At the r2SCAN+D3(BJ)-ATM level, Cu3CS4 (space group I-42m) (+1% uniaxial strain along [001]) shows an energy relative to the unstrained structure of 0.384 meV atom⁻¹ and a uniaxial stress (tension positive) of 0.767 GPa.

At the PET-OMat-S (machine-learned potential) level, alpha′-Ga2S3 (space group Cc) (+3.6% biaxial strain in the (001) plane, other dimensions held) shows an energy relative to the unstrained structure of 10.99 meV atom⁻¹ and a mean in-plane stress (negative in compression) of 2.102 GPa.

At the PET-OMAD-S (machine-learned potential) level, Pb5SnZnSe7 (space group R3m) (+2% uniaxial strain along [0001], other dimensions held) shows an energy relative to the unstrained structure of 2.434 meV atom⁻¹ and a uniaxial stress (tension positive) of 1.393 GPa.

According to r2SCAN, cubic AlLaO3 (+2% biaxial strain in the (001) plane) has an energy relative to the unstrained structure of 9.828 meV atom⁻¹ and a mean in-plane stress (negative in compression) of 7.279 GPa.

According to SevenNet-l3i5 (machine-learned potential), ordered Cd2PdGa0.5Al0.5 (space group P-6m2) (+2.4% biaxial strain in the (0001) plane, other dimensions held) has an energy relative to the unstrained structure of 13.60 meV atom⁻¹ and a mean in-plane stress (negative in compression) of 4.440 GPa.

At the r2SCAN level, PdRb2H6 (space group Fm-3m) (+1% biaxial strain in the (001) plane) shows an energy relative to the unstrained structure of 0.283 meV atom⁻¹ and a mean in-plane stress (negative in compression) of 0.260 GPa.

According to MACE-MPA-0 (machine-learned potential), ordered ScIn0.5Ga0.5O3 (space group R3) (+0.75% uniaxial strain along [11-20]) has an energy relative to the unstrained structure of 0.412 meV atom⁻¹ and a uniaxial stress (tension positive) of 1.490 GPa.

According to PBEsol, Al3Sc9O2 (space group P-3m1) (-2.4% uniaxial strain along [11-20]) has an energy relative to the unstrained structure of 5.045 meV atom⁻¹ and a uniaxial stress (tension positive) of -3.841 GPa.

At the PET-MAD-S 1.6 (machine-learned potential) level, Cu2O (space group Imma) (-0.5% biaxial strain in the (010) plane) (remark: doubtful: it relaxed to a cell whose proportions differ from the given one's by over 8%) shows an energy relative to the unstrained structure of 0.284 meV atom⁻¹ and a mean in-plane stress (negative in compression) of -0.502 GPa.

According to MACE-MPA-0 (machine-learned potential), CuUAs2 (space group P4/nmm) (+0.5% biaxial strain in the (001) plane) has an energy relative to the unstrained structure of 0.454 meV atom⁻¹ and a mean in-plane stress (negative in compression) of 0.771 GPa.

According to r2SCAN, ZnMgSrF6 (space group P312) (-0.5% biaxial strain in the (0001) plane) has an energy relative to the unstrained structure of 0.412 meV atom⁻¹ and a mean in-plane stress (negative in compression) of -0.551 GPa.

At the PET-OMat-S (machine-learned potential) level, Ag3KRb2Sb2 (space group R-3m) (+2% biaxial strain in the (10-10) plane) shows an energy relative to the unstrained structure of 1.641 meV atom⁻¹ and a mean in-plane stress (negative in compression) of 0.373 GPa.